## MgBa2AsP (Cmc21), at T = 600 K
r2SCAN+rVV10 results
median group velocity vg of the heat carriers in the direction of maximum thermal conductivity: 1.7 km/s
median relaxation time τ of the heat carriers in the direction of maximum thermal conductivity: 6.6 ps

## La4O4Se2S (Amm2), at T = 300 K
DFT-r2SCAN results
median group velocity vg of the heat carriers in the direction of maximum thermal conductivity: 1.7 km/s
median relaxation time τ of the heat carriers in the direction of maximum thermal conductivity: 6.3 ps

## PdGeO4 (C2/m), at 600 K
r2SCAN+rVV10 results
median group speed of heat-carrying modes in the direction of poorest heat conduction: 1.6 km/s
median phonon lifetime (heat-carrying modes, minimum-κ direction): 27 ps

## BaCuSi2O6 (Chinese purple) (I41/acd), at T = 600 K
DFT-r2SCAN results
median group speed of heat-carrying modes in the direction of poorest heat conduction: 1.7 km/s
median phonon lifetime (heat-carrying modes, minimum-κ direction): 2.0 ps

## alpha-lithium metaaluminate, at T = 600 K
DFT-r2SCAN results
median group speed of heat-carrying modes in the direction of poorest heat conduction: 3.9 km/s
median phonon lifetime (heat-carrying modes, minimum-κ direction): 1.7 ps

## SnHfS4 (P2/m), at T = 300 K
r2SCAN+rVV10 results
median group speed of heat-carrying modes in the direction of poorest heat conduction: 1.3 km/s
median phonon lifetime (heat-carrying modes, minimum-κ direction): 48 ps

## Yb3P6O6N8 (P-3), at 600 K
DFT-r2SCAN results
median group speed of heat-carrying modes in the direction of poorest heat conduction: 0.93 km/s
median phonon lifetime (heat-carrying modes, minimum-κ direction): 0.54 ps

## BiTeSe (C2/m), at 300 K
r2SCAN+rVV10 results
median group speed of heat-carrying modes in the direction of poorest heat conduction: 1.0 km/s
median phonon lifetime (heat-carrying modes, minimum-κ direction): 19 ps

## PtMnNi2O8 (P2/m), at T = 300 K
r2SCAN+U results
median group velocity vg of the heat carriers in the direction of maximum thermal conductivity: 2.7 km/s
median relaxation time τ of the heat carriers in the direction of maximum thermal conductivity: 12 ps

## Rh3Mg2O8 (C2/m), at T = 300 K
DFT-r2SCAN results
median group velocity vg of the heat carriers in the direction of maximum thermal conductivity: 2.7 km/s
median relaxation time τ of the heat carriers in the direction of maximum thermal conductivity: 9.4 ps

## MgCuO2 (I41/amd), at T = 300 K
DFT-r2SCAN results
median group velocity vg of the heat carriers in the direction of maximum thermal conductivity: 3.8 km/s
median relaxation time τ of the heat carriers in the direction of maximum thermal conductivity: 18 ps

## IrS4 (P21/c), at T = 600 K
r2SCAN+rVV10 results
median group velocity vg of the heat carriers in the direction of maximum thermal conductivity: 2.8 km/s
median relaxation time τ of the heat carriers in the direction of maximum thermal conductivity: 13 ps